Computed values

At the transition-state theory with Eckart tunneling on PW6B95-D3(BJ)//ωB97X-D3(BJ) level, the gas-phase ligand exchange SnH3(CH3) + AlH3 → SnH4 + AlH2(CH3) (remark: not checked against measurements) shows a log₁₀[k∞(100 °C)/(cm³ molec⁻¹ s⁻¹)] of -18.3, a log₁₀[k∞(200 °C)/(cm³ molec⁻¹ s⁻¹)] of -17.2, a log₁₀[k∞(300 °C)/(cm³ molec⁻¹ s⁻¹)] of -16.4 and a log₁₀[k∞(400 °C)/(cm³ molec⁻¹ s⁻¹)] of -15.9.

According to LDA, wurtzite Al0.67Sc0.33N with Zn on 8.33% of the cation sites and O on 8.33% of the anion sites (stress-free, one quasi-random Al28Sc16Zn4N44O4 cell, lowest unconstrained path found for polarization reversal in 48 formula units) (remark: not checked against measurements) has a polarization switching barrier of 50.4 meV per formula unit.

At the RPBE//r²SCAN+rVV10 level, the removal of one surface atom as SrCl2(g) on reconstructed hydroxylated tetragonal SrTiO3(001) with SrO termination, μ2-OH bridging two Sr plus lattice OH, after substitution of 5.0 OH/nm² by Cl (1.21 nm² cell) (remark: not checked against measurements; a rebuilt layer, which a real surface needn't reach; an upper bound) shows an energy required for removal at the least strongly held site found, any ligands being taken from the surface of 2.57 eV.

According to r²SCAN ΔSCF on r²SCAN+rVV10 geometries, a surface Si atom (bonded to 3 Ge, and to Zr of the adsorbate; 0.2 Å above the adsorbate-free surface's top heavy atom) beside the adsorbed product of the step Si-H* + ZrCp(NMe2)3 → Si-Zr(C5H5)(NMe2)2* + HNMe2 on Si0.5Ge0.5(100)-(2×1), with one H on each dimer atom (coverage 0.82 per nm²) (remark: its lab check passed, but had no case like this; one random arrangement of the alloy; the product may have lower forms) has a Si 2p3/2 core-level binding energy (CLBE, from the surface's pre-adsorption vacuum level, aligned to one measured peak) of 103.58 eV, a XPS chemical shift of Si 2p3/2 from the substrate component of -0.37 eV, a Si 2p3/2 CLS in the initial-state approximation, relative to the substrate peak of -0.35 eV and a final-state component of the Si 2p3/2 CLS (referenced to the substrate line) of -0.02 eV.

At the HSE06 (relaxed in HSE06) + transition-state theory with r²SCAN prefactors level, interstitial H in amorphous Sn-Zn-O with an Sn/Zn atomic ratio of 1/1 (155-atom sample no. 6) (remark: a learned potential made the glass; the activation energy is too high, to judge by measurements on In-Ga-Zn oxides) shows a log10 of the defect diffusion coefficient in cm²/s for charge state +1 at 100 °C of -16.5, a log10 of the defect diffusion coefficient in cm²/s for charge state +1 at 200 °C of -13.2, a log10 of the defect diffusion coefficient in cm²/s for charge state +1 at 300 °C of -11.1 and a log10 of the defect diffusion coefficient in cm²/s for charge state +1 at 400 °C of -9.7.

According to r²SCAN-D4/SMD//B3LYP-D4, the aqueous oxidation of the Si-H bond of SiH2(NH2)-H (a cluster model of hydrogen-rich nitride or polysilazane) by HO2⁻ (3 further explicit waters, etchant at 1 mol/L, an alternative to the lowest path found, multistep oxidation) (remark: this method missed its lab check; rough, as a constrained structure stands in for a saddle) has an overall free-energy barrier ΔG‡ (25 °C, largest climb from the reactants or any earlier minimum) of 45.9 kJ/mol.

At the r²SCAN+rVV10 level, an Au adatom on Zn(0001) shows a shortest adatom–Zn bond length at the global-minimum site of 2.56 Å, a height above the topmost atom of the clean surface at the most stable adsorption site of 2.33 Å, a q_Bader at the most stable adsorption site of -0.52 e, a magnitude of the Hirshfeld atomic spin population N↑ − N↓ of the adatom at the minimum-energy site of 0.00 μB and an E_hcp − E_fcc of -0.033 eV.

At the r²SCAN level, titanium nitride (No. 225) (in tension along [221], other stresses relaxed) (remark: past the first instability in r2SCAN) shows a lowest phonon frequency at 12.5% tensile strain (small-supercell wavevectors, translational modes excluded, negative if imaginary) of -0.95 THz.

At the HSE06 level, Hf on Al's site in theta-Al2O3 (C2/m) (charge 0, spin 1/2, on the Al site with 6 O at a mean 1.93 Å, about Cs symmetry, nucleus: Al with 6 O at 1.81 to 1.99 Å, 3.05 Å from the atom with the most spin, mean of 2 alike) (remark: the isotropic part lacks core polarization) shows an aluminum-27 A-tensor principal value closest to zero of 63.5 MHz, a principal ²⁷Al hyperfine coupling of second-largest magnitude of 63.9 MHz and a largest-magnitude principal value of the ²⁷Al hyperfine tensor of 68.8 MHz.

At the rev-vdW-DF2 level, the band of the O-H stretch of weakly hydrogen-bonded OH bonded to Hf and Si (one mode per cell) at the reacting site after the step Hf-O-H* + AlMe3 → Hf-O-AlMe2* + CH4 (earlier: HfCl4 binds at O-H and loses Cl as HCl, then H2O replaces the grafted group's Cl with OH, releasing HCl (three times)) on α-cristobalite SiO2(101) with a single-silanol density of 4.9 nm⁻² (1.6 nm² cell) (remark: the product may have lower forms) shows an average length of the stretching bonds of 0.983 Å.

According to rev-vdW-DF2, Si-terminated C49-TiSi2(021) with subsurface interstitial P (axes a < c < b, 1.2 P atoms/nm², most stable site up to 2.37 Å deep) (remark: the real surface would probably be partly covered by its own adatoms; a host atom moved far off its site; metastable, as a structure with a displaced host atom lies over 1 eV lower) has a lowest of three vibrational eigenfrequencies with only the P atom free to move of 186 cm^-1, a P vib. freq. (fixed host, 2nd highest of 3 modes) of 355 cm^-1 and a frequency ν of the stiffest of the three localized P modes with the host held fixed of 392 cm^-1.

According to HSE06, a Ge atom (bonded to 4 O at 1.72 to 1.74 Å; 3.7 Å from the defect's centre; 3.1 Å into the amorphous GeO2 from the interface) at interstitial H (charge -1; 3.9 Å into the amorphous GeO2 from the interface) in a stack of Ge(001) with an overlayer of GeO2 (remark: one small model of the interface; a bond of the stack has broken) has a Ge IAO charge (ground state) of 1.66 e.

According to PBEsol, in-plane Bi diffusion at the Cu(111)/TiN(111) coincidence interface (Ti-terminated TiN) (matched at 4:3 surface cells, rotated by 30°, TiN strained by -2.4% and -2.4%) (remark: the same calculation in r2SCAN missed its lab check; an idealized interface) has a migration energy of the Bi–vacancy pair on Cu sites along [-101] of 0.81 eV and a migration energy of the Bi–vacancy pair on Cu sites along [1-21] of 0.81 eV.

According to r²SCAN, an O atom (bonded to 3 Zn; 3.96 Å from the defect) at interstitial H (charge -1; as a hydroxyl; nearest metals Ga at 2.4 Å, Zn at 2.5 Å, Zn at 2.5 Å, Zn at 2.7 Å and Zn at 2.7 Å) in a-Ga-Zn-O (cation ratio Ga:Zn = 1:2) (remark: such values missed their lab check; a learned potential made the glass; metals trap two of the electrons, and in HSE06 such forms are almost never as stable as charge +1; includes a lasting rearrangement of the glass) has a ¹⁷O quadrupole coupling constant (C_Q) of 4.64 MHz and an asymmetry parameter η of the electric field gradient tensor of 0.19.

According to r²SCAN, V_O with added H near the a-Al2O3/a-InGaZnO4 interface (0.4 Å into the amorphous Al2O3 from interface 2) (remark: one site in one model; the passivant doesn't stay bonded at the defect; the defect moves or rebonds away from this site; its depth differs with its charge; this method missed its lab check) has a harmonic O-H stretch wavenumber, charge state +3 of 3333 cm^-1, an anharmonic ν(O-H), q = +3 of 3022 cm^-1, an O-D stretch frequency in the harmonic approximation, charge state +3 of 2426 cm^-1 and an anharmonic O-D stretch wavenumber at charge state +3 of 2263 cm^-1.

According to optB86b-vdW on r²SCAN geometries, W substituting for Si (W_Si) in niobium disilicide (No. 180) (rich limits set by the pure elements or spontaneous vacancies, ignoring other compounds) (remark: not checked against measurements) has a W impurity formation energy in the Nb-rich limit, referenced to bulk W of 1.81 eV and a W impurity formation energy in the Si-rich limit, referenced to bulk W of 2.61 eV.